Computed values

formula  space group  method  calculated band gap [eV]
monoclinic Ca2O8Zr3  C2/m  DFT-HSE06  5.39